DFT results

[r²SCAN+rVV10] Si(100) 2×1 with both atoms of every dimer bearing one H, etch step (*Si)2(*SiH)SiH + H2O2(g) → (*Si)2SiH(OH) + *SiH(OH) (H2O2 breaking the Si-Si dimer bond), in-plane supercell area: 1.18 nm2: zero-point correction to the adsorption energy before reaction = 0.03 eV